[r2SCAN+rVV10] Si36N22C28H54 model of a-SiCN:H at 39 at% H, one CO2 molecule, TS at the diffusion bottleneck of one supercell, ring containing 13 Si, 10 C and 3 N, centred 1.98 Å from the nearest atom of the undistorted network, closest approach O···H 2.27 Å (remark: the glass is a bond-switching model; for the intact gas, which may also react with the glass): harmonic wavenumber of the guest with the glass held still (7th highest mode) = 130 cm-1, harmonic wavenumber of the guest with the glass held still (8th highest mode) = 50 cm-1
[r2SCAN+rVV10] compacted SiO2 glass, one He atom, static geometry at the minimum-energy site of one simulation cell, centre 3.02 Å from the closest atom of the guest-free glass, closest contact He···O = 3.03 Å (remark: the glass is a bond-switching model): harmonic wavenumber of the guest with the glass held still (highest mode) = 110 cm-1, harmonic wavenumber of the guest with the glass held still (2nd highest mode) = 70 cm-1, harmonic wavenumber of the guest with the glass held still (3rd highest mode) = 60 cm-1
[r2SCAN+rVV10] porous methylated silica glass (SiCOH) containing two CH3 groups per three Si (modeled by Si27C18O45H54), one CH4 molecule, at one cell's lowest site, centred 2.9 Å from the nearest atom of the undisturbed glass, closest contacts H to H 2.53 Å and H to H 2.57 Å, at rest (remark: the glass is a bond-switching model): harmonic wavenumber of the guest with the glass held still (highest mode) = 3130 cm-1, harmonic wavenumber of the guest with the glass held still (2nd highest mode) = 3130 cm-1, harmonic wavenumber of the guest with the glass held still (3rd highest mode) = 3120 cm-1, harmonic wavenumber of the guest with the glass held still (4th highest mode) = 3000 cm-1, harmonic wavenumber of the guest with the glass held still (5th highest mode) = 1550 cm-1, harmonic wavenumber of the guest with the glass held still (6th highest mode) = 1550 cm-1
[r2SCAN+rVV10] hydrogenated amorphous silicon carbonitride (SiCN:H) with 21% H (modelled as Si46N32C26H28), one CO2 molecule, at one cell's bottleneck, in a ring of 10 Si, 6 C and 4 N atoms, centred 1.66 Å from the nearest atom of the undisturbed glass, closest contact O to H 2.18 Å, at the transition state (remark: the glass is a bond-switching model; for the intact gas, which may also react with the glass): harmonic wavenumber of the guest with the glass held still (7th highest mode) = 80 cm-1, harmonic wavenumber of the guest with the glass held still (8th highest mode) = 80 cm-1
[r2SCAN+rVV10] amorphous SiOCN (hydrogen content 11 at.%, cell composition Si40O40N18C10H14), one triplet O2 molecule, static geometry at the minimum-energy site of one simulation cell, centre 2.77 Å from the closest atom of the guest-free glass, closest contact O···H = 2.52 Å (remark: the glass is a bond-switching model; the search can miss sites where the gas takes an electron or reacts): harmonic wavenumber of the guest with the glass held still (highest mode) = 1640 cm-1, harmonic wavenumber of the guest with the glass held still (2nd highest mode) = 80 cm-1, harmonic wavenumber of the guest with the glass held still (3rd highest mode) = 80 cm-1, harmonic wavenumber of the guest with the glass held still (4th highest mode) = 60 cm-1, harmonic wavenumber of the guest with the glass held still (5th highest mode) = 50 cm-1
[r2SCAN+rVV10] organosilicate glass (SiCOH) with 25% of its bridges as Si-CH2-Si (Si32C16O48H32 model), one CO molecule, static geometry at the minimum-energy site of one simulation cell, centre 3.36 Å from the closest atom of the guest-free glass, closest contact C···H = 2.92 Å (remark: the glass is a bond-switching model): harmonic wavenumber of the guest with the glass held still (highest mode) = 2190 cm-1, harmonic wavenumber of the guest with the glass held still (2nd highest mode) = 110 cm-1, harmonic wavenumber of the guest with the glass held still (3rd highest mode) = 70 cm-1, harmonic wavenumber of the guest with the glass held still (4th highest mode) = 60 cm-1, harmonic wavenumber of the guest with the glass held still (5th highest mode) = 40 cm-1
[r2SCAN+rVV10] hydrogen-free silicon oxycarbide glass with 9 atomic percent carbon (simulated as Si42C10O64), one Xe atom, static geometry at the minimum-energy site of one simulation cell, centre 3.45 Å from the closest atom of the guest-free glass, closest contact Xe···O = 3.46 Å (remark: the glass is a bond-switching model): harmonic wavenumber of the guest with the glass held still (highest mode) = 50 cm-1, harmonic wavenumber of the guest with the glass held still (2nd highest mode) = 40 cm-1, harmonic wavenumber of the guest with the glass held still (3rd highest mode) = 20 cm-1
[r2SCAN+rVV10] phosphosilicate glass with one P to eight Si (modelled as Si32P4O74), one CO2 molecule, at one cell's bottleneck, in a ring of 8 Si, 2 P and 10 O atoms, centred 2.21 Å from the nearest atom of the undisturbed glass, closest contact C to O 2.60 Å, at the transition state (remark: the glass is a bond-switching model): harmonic wavenumber of the guest with the glass held still (highest mode) = 2410 cm-1, harmonic wavenumber of the guest with the glass held still (2nd highest mode) = 1350 cm-1, harmonic wavenumber of the guest with the glass held still (3rd highest mode) = 650 cm-1, harmonic wavenumber of the guest with the glass held still (4th highest mode) = 600 cm-1, harmonic wavenumber of the guest with the glass held still (5th highest mode) = 220 cm-1, harmonic wavenumber of the guest with the glass held still (6th highest mode) = 180 cm-1